crystal & case & method & remark & minimum energy thermochemically required for the reaction at 0 K [eV] \\
\hline
gas-phase dissociative electron attachment e⁻ + B(NH2)(NHtBu)2 → B(NHtBu)2 + NH2⁻ & - & r2SCAN-D4//ωB97X-D3(BJ) & not checked against measurements & 4.26 \\
the gas-phase dissociative ionization e⁻ + TiEt4 → TiEt3 + C2H5⁺ + 2 e⁻ & - & ωB97M-V//ωB97X-D3(BJ) & not checked against measurements & 10.49 \\
the gas-phase dissociative ionization e⁻ + CoCp(PF3) → Co(PF3) + Cp⁺ + 2 e⁻ & - & B2GP-PLYP-D3(BJ)//ωB97X-D3(BJ) & not checked against measurements & 11.68 \\
gas-phase dissociative ionization e⁻ + LaH(tBu)2 → La(tBu)2 + H⁺ + 2 e⁻ & - & B2GP-PLYP-D3(BJ)//ωB97X-D3(BJ) & not checked against measurements & 16.38 \\
gas-phase dissociative ionization e⁻ + NbCl5(SMe2) → NbCl4(SMe2) + Cl⁺ + 2 e⁻ & - & ωB97M-V//ωB97X-D3(BJ) & not checked against measurements & 15.69 \\
gas-phase ion-pair formation e⁻ + PdCl2(cod) → PdCl2⁻ + cod⁺ + e⁻ & cod: 1,5-cyclooctadiene & B2GP-PLYP-D3(BJ)//ωB97X-D3(BJ) & not checked against measurements & 7.51 \\
the gas-phase dissociative ionization e⁻ + ZrCl2(NMe2)2 → ZrCl2(NMe2) + NMe2⁺ (rearranged) + 2 e⁻ & - & ωB97M-V//ωB97X-D3(BJ) & not checked against measurements & 9.54 \\
gas-phase dissociative electron attachment e⁻ + PMe2(NEt2) → PMe2 + NEt2⁻ & - & CCSD(T)//ωB97X-D3(BJ) & not checked against measurements & 2.24 \\
gas-phase ion-pair formation e⁻ + SnMe(NMe2) → SnMe⁻ + NMe2⁺ (rearranged) + e⁻ & - & B2GP-PLYP-D3(BJ)//ωB97X-D3(BJ) & not checked against measurements & 7.68 \\
gas-phase dissociative ionization e⁻ + TeCl(OSiMe3) → Te(OSiMe3) + Cl⁺ + 2 e⁻ & - & B2GP-PLYP-D3(BJ)//ωB97X-D3(BJ) & not checked against measurements & 15.53 \\
the gas-phase ion-pair formation e⁻ + GeF4(OH2) → GeF3(OH2)⁺ + F⁻ + e⁻ & - & CCSD(T)//ωB97X-D3(BJ) & not checked against measurements & 9.62 \\
gas-phase dipolar dissociation e⁻ + CuCl(PF$_3$) → CuCl⁻ + PF$_3$⁺ + e⁻ & - & CCSD(T)//ωB97X-D3(BJ) & not checked against measurements & 11.75 \\
O⁺ fragment ion production via e⁻ + ReO$_2$Cl$_3$ → ReOCl$_3$ + O⁺ + 2e⁻ in the gas phase & - & CCSD(T)//ωB97X-D3(BJ) & not checked against measurements; some of this molecule's thresholds have a large triples correction & 18.17 \\
WF$_4$(NiPr$_2$)⁻ + F dissociation channel of electron attachment to an isolated WF$_5$(NiPr$_2$) molecule & - & r2SCAN-D4//ωB97X-D3(BJ) & not checked against measurements & 3.62 \\
gas-phase dissociative electron attachment e⁻ + Ru(CO)(tBu-dad) → Ru(CO)⁻ + tBu-dad & tBu-dad: 1,4-di-tert-butyl-1,4-diazabutadiene & ωB97M-V//ωB97X-D3(BJ) & not checked against measurements; a ground state's spin is unsure & 1.53 \\
gas-phase dissociative electron attachment e⁻ + BCl2(NEt2) → BCl(NEt2)⁻ + Cl & - & CCSD(T)//ωB97X-D3(BJ) & not checked against measurements & 4.51 \\
gas-phase dissociative ionization e⁻ + Si(OMe)3(acac) → Si(OMe)2(acac) + OCH3⁺ (rearranged) + 2 e⁻ & acac: acetylacetonato & B2GP-PLYP-D3(BJ)//ωB97X-D3(BJ) & not checked against measurements & 10.23 \\
gas-phase dissociative ionization e⁻ + ScCl2(OSiMe3) → ScCl2⁺ + OSiMe3 + 2 e⁻ & - & B2GP-PLYP-D3(BJ)//ωB97X-D3(BJ) & not checked against measurements & 13.12 \\
gas-phase dissociative electron attachment e⁻ + TeCl(OtBu) → TeCl + OtBu⁻ & - & r2SCAN-D4//ωB97X-D3(BJ) & not checked against measurements & 0.47 \\
gas-phase dissociative electron attachment e⁻ + YCp2H → YCpH⁻ + Cp & - & PBE0-D3(BJ)//ωB97X-D3(BJ) & not checked against measurements & 3.94 \\
gas-phase dissociative electron attachment e⁻ + Zr(SiH3)(NMe2)3 → Zr(NMe2)3⁻ + SiH3 & - & PBE0-D3(BJ)//ωB97X-D3(BJ) & not checked against measurements & 2.75 \\
the gas-phase dissociative ionization e⁻ + Si(NH2)(OMe)3 → Si(NH2)(OMe)2 + OCH3⁺ (rearranged) + 2 e⁻ & - & CCSD(T)//ωB97X-D3(BJ) & not checked against measurements & 12.52 \\
gas-phase dissociative electron attachment e⁻ + CoEt(CO)4 → Co(CO)4⁻ + C2H5 & - & r2SCAN-D4//ωB97X-D3(BJ) & not checked against measurements; the double hybrid and the other functionals disagree & -1.50 \\
gas-phase ion-pair formation e⁻ + MnCp(CO)(NH3) → Mn(CO)(NH3)⁺ + Cp⁻ + e⁻ & - & r2SCAN-D4//ωB97X-D3(BJ) & not checked against measurements; a ground state's spin is unsure & 7.40 \\
gas-phase dissociative ionization e⁻ + IrCp(vtms) → IrCp⁺ + SiMe3(vinyl) + 2 e⁻ & vtms: vinyltrimethylsilane & r2SCAN-D4//ωB97X-D3(BJ) & not checked against measurements & 10.06 \\
gas-phase dissociative ionization e⁻ + Mg(OEt)2 → Mg(OEt)⁺ + OEt + 2 e⁻ & - & CCSD(T)//ωB97X-D3(BJ) & not checked against measurements; a structure keeps a stray imaginary mode & 11.44 \\
gas-phase ion-pair formation e⁻ + Pt(OH)(hfac) → Pt(OH)⁺ + hfac⁻ + e⁻ & hfac: hexafluoroacetylacetonato & PBE0-D3(BJ)//ωB97X-D3(BJ) & not checked against measurements & 8.76 \\
the gas-phase dissociative electron attachment e⁻ + Se(CF3)2 → Se(CF3)⁻ + CF3 & - & CCSD(T)//ωB97X-D3(BJ) & not checked against measurements & -0.26 \\
the gas-phase dissociative ionization e⁻ + TiCl4(thf) → TiCl3(thf)⁺ + Cl + 2 e⁻ & thf: tetrahydrofuran & ωB97M-V//ωB97X-D3(BJ) & not checked against measurements & 10.08 \\
gas-phase ion-pair formation e⁻ + Cr(CO)4(NMe3) → Cr(CO)4⁻ + NMe3⁺ + e⁻ & - & r2SCAN-D4//ωB97X-D3(BJ) & not checked against measurements & 7.03 \\
gas-phase dissociative ionization e⁻ + GaMe(NMe2)2 → GaMe(NMe2) + NMe2⁺ (rearranged) + 2 e⁻ & - & B2GP-PLYP-D3(BJ)//ωB97X-D3(BJ) & not checked against measurements & 8.98 \\
the gas-phase ion-pair formation e⁻ + Bi(NMe2)2 → Bi(NMe2)⁻ + NMe2⁺ (rearranged) + e⁻ & - & B2GP-PLYP-D3(BJ)//ωB97X-D3(BJ) & not checked against measurements & 6.19 \\